Computed values

## SrMg2Al2 [I4/mmm]
HSE06 results
V/N: 25.7 Å^3/atom

## BeCd2ZnSe4 [R3m]
r2SCAN results
remark: without LO-TO splitting
ω_max(Γ): 527 1/cm

## HfTiGa2Sb2 [Imma]
r2SCAN results
mean Hf–neighbor distance (9 nearest neighbors): 2.906 Å

## MgCdPt2In2 [P-4m2], +1% biaxial strain in the (001) plane
HSEsol results
V/N: 21.0 Å^3/atom

## Sn4TeSeS6 [R3m]
PBEsol+D3(BJ) results
ΔHf: -0.49 eV atom⁻¹

## zinc-blende CuO, -1.2% uniaxial strain along [110]
r2SCAN results
average DOS within approximately ±0.2 eV of the Fermi level: 1.153 states/eV per atom
average Fermi velocity: 2.860 10⁵ m/s
strain energy per atom: 0.224 meV/atom
axial stress under uniaxial loading (tensile positive): -0.582 GPa

## GaBP2 [P3m1], -1.5% biaxial strain in the (0001) plane
PBEsol results
V/N: 15.2 Å^3/atom

## Sn2STe3 [P-3m1]
r²SCAN+rVV10 results
average DOS within approximately ±0.4 eV of the Fermi level: 0.498 states/eV per atom

## BaMgAu2Al2 [P-3m1]
r²SCAN-L results
ΔHf: -0.57 eV atom⁻¹

## Ba2CaSe3 [P-3m1]
r2SCAN results
direction-averaged hole mass mh (harmonic mean): 0.546 m_e
VRH shear modulus G: 25.15 GPa
Young's modulus (Voigt–Reuss–Hill average): 62.98 GPa
stiffness matrix element C11: 71.62 GPa
stiffness matrix element C12: 23.89 GPa

## TiSi3C4 [Pmm2], +1% biaxial strain in the (001) plane, other dimensions held
r2SCAN results
frequency of the lowest Γ-point optical mode (negative values denote imaginary frequencies): 208.2 1/cm
mean electronic dielectric constant ε∞: 9.214
zero-frequency electronic refractive index (directional average): 3.035

## MnGa2SO3 [P1]
HSE06 results
remark: not the ground state
net magnetization: 0.71 μB/atom